Calculated properties

We ran r2SCAN on Co3Mn [P4/mmm, tetragonal] and found that its shear modulus is 103 GPa and its Young's modulus is 259 GPa.
When NaTaTe2 [P63/mmc] is calculated with r2SCAN, the shear modulus is 33 GPa and the Young's modulus is 82 GPa.
We ran r2SCAN on OSc3Zn3 [Fd-3m, cubic] and found that its shear modulus is 83 GPa and its Young's modulus is 199 GPa.
When As4GeMg2Si [I-4, tetragonal] is calculated with r2SCAN+rVV10, the shear modulus is 30 GPa and the Young's modulus is 78 GPa.
When CaMgMnO8Ti3 [R3m, rhombohedral] is calculated with r2SCAN, the shear modulus is 68 GPa and the Young's modulus is 177 GPa.
When NaSrCa2Nb4O12 [Pm] is calculated with r2SCAN, the shear modulus is 89 GPa and the Young's modulus is 226 GPa.
We ran r2SCAN on SrPbLa2Ni2Ru2O12 [P1] and found that its shear modulus is 65 GPa and its Young's modulus is 171 GPa.
We ran r2SCAN on N2ScZr [R-3m, rhombohedral] and found that its shear modulus is 174 GPa and its Young's modulus is 419 GPa.
When GeO3Sr [Pm-3m, cubic] is calculated with r2SCAN, the shear modulus is 136 GPa and the Young's modulus is 331 GPa.
When B8LiO4Sc7 [P-3m1, trigonal] is calculated with r2SCAN, the shear modulus is 137 GPa and the Young's modulus is 324 GPa.
We ran r2SCAN on BaCu9Zn4 [I4/mcm, tetragonal] and found that its shear modulus is 39 GPa and its Young's modulus is 103 GPa.
We ran r2SCAN on AlCo3O6 [R-3, rhombohedral] and found that its shear modulus is 164 GPa and its Young's modulus is 411 GPa.